[r²SCAN + spin-orbit coupling] In₂Ba₃O₅Se (#123), holes (remark: The undoped crystal's own electrons and holes change the coefficient by 10 μV/K or more up to 10¹⁹ per cm³ at 900 K, and the second set's often at heavier doping and lower temperature too. Those values hang on the gap, and on giving electrons and holes the same relaxation time. r2SCAN usually makes a gap too narrow. HSE06 gives these bands a gap of 1.31 eV): peak τ-scaled power factor σS²/τ at 300 K = 4.5 ×10¹⁰ W/(m K² s), peak τ-scaled power factor σS²/τ at 600 K = 16 ×10¹⁰ W/(m K² s), peak τ-scaled power factor σS²/τ at 900 K = 28 ×10¹⁰ W/(m K² s)
[r²SCAN + spin-orbit coupling] Zr2FePdBi2 (I-42d), holes (remark: The undoped crystal's own electrons and holes change the coefficient by 10 μV/K or more up to 10¹⁸ per cm³ at 600 K and up to 10¹⁹ at 900 K, and the second set's often at heavier doping and lower temperature too. Those values, of which some even have their sign reversed, hang on the gap, and on giving electrons and holes the same relaxation time. HSE06 gives these bands a gap of 1.00 eV): peak τ-scaled power factor σS²/τ at 300 K = 24 ×10¹⁰ W/(m K² s), peak τ-scaled power factor σS²/τ at 600 K = 53 ×10¹⁰ W/(m K² s), peak τ-scaled power factor σS²/τ at 900 K = 67 ×10¹⁰ W/(m K² s)
[r²SCAN + spin-orbit coupling] CdSrK₂Sb₂ (#26), free carriers (electrons) (remark: The undoped crystal's own electrons and holes change the coefficient by 10 μV/K or more up to 10¹⁸ per cm³ at 900 K, and the second set's often at heavier doping and lower temperature too. Those values hang on the gap, and on giving electrons and holes the same relaxation time. r2SCAN usually makes a gap too narrow. HSE06 gives these bands a gap of 0.73 eV): max. power factor/τ (Seebeck magnitude ≥ 100 μV/K, T = 300 K) = 1.5 ×10¹⁰ W/(m K² s), max. power factor/τ (Seebeck magnitude ≥ 100 μV/K, T = 600 K) = 4.5 ×10¹⁰ W/(m K² s), max. power factor/τ (Seebeck magnitude ≥ 100 μV/K, T = 900 K) = 13 ×10¹⁰ W/(m K² s)
[r²SCAN + spin-orbit coupling] CaRh2O4 (Pnma), electrons (remark: The undoped crystal's own electrons and holes change the coefficient by 10 μV/K or more up to 10¹⁸ per cm³ at 900 K, and the second set's often at heavier doping and lower temperature too. Those values hang on the gap, and on giving electrons and holes the same relaxation time. r2SCAN usually makes a gap too narrow. HSE06 gives these bands a gap of 2.76 eV): max. power factor/τ (Seebeck magnitude ≥ 100 μV/K, T = 300 K) = 4.6 ×10¹⁰ W/(m K² s)